First-principles data

Ra2NpS4 (Pbam); r2SCAN+rVV10; electron band mass 9.30 m_e
Ba$_{2}$SeTe (#59); r2SCAN+rVV10; electron band mass 0.41 m_e
C$_{17}$H$_{18}$N$_{2}$O (#4); r2SCAN+rVV10; electron band mass 5.00 m_e
IO$_{8}$RbSe$_{2}$ (#12); r²SCAN; electron band mass 0.78 m_e